Computed values

| Crystal | System | Theory | Remark | Result |
|---|---|---|---|---|
| W lattice-matched in-plane to an V(110) substrate | overlayer coverage Θ = 1 monolayer | r²SCAN+rVV10 | the slab's magnetism may be an artefact | work function 5.22 eV; shortest distance from the first layer to substrate V 2.64 Å; Bader charge per atom of the first layer -0.35 e; magnitude of the top layer's Hirshfeld spin moment per atom 0.00 μB; top layer's d-band centre relative to the Fermi level 0.20 eV |
| Cl-decorated O vacancy near the interface of amorphous SiO₂ on amorphous InGaZnO₄ | a-InGaZnO₄ side of interface 1, d = 0.8 Å | hybrid DFT (HSE06) | one site in one model; this method missed its lab check | isotropic O-17 hyperfine coupling of the atom with the most spin (charge state +2) -29.0 MHz |